Calculated properties

Q: What does DFT (PBEsol) give for neutral V_Al (next to 3 Ni and 3 Pt) in Al6CuNiPt2 [P3m1] (30-atom cell, from the pure elements) (remark: doubtful)?
A: The formation energy is 2.7 eV.